DFT results

Crystal, System, Theory, Remark, ΔE_IS vs. DB⁰ + H2(g) [eV], "TS energy referenced to the separated reactants, neutral dangling bond and gas-phase H2 [eV]", Reaction energy for infinitely separated reactants and products [eV]
a Ge dangling bond (backed by three O) near the interface of GeO2 on Ge(110), "2.0 Å into the amorphous GeO2 from interface 2, total charge 0, reaction: Ge• + H2 → Ge-H + H", r2SCAN, one path at one site in one model; an end point may not be fully relaxed; not checked against measurements, -0.04, 1.19, 1.26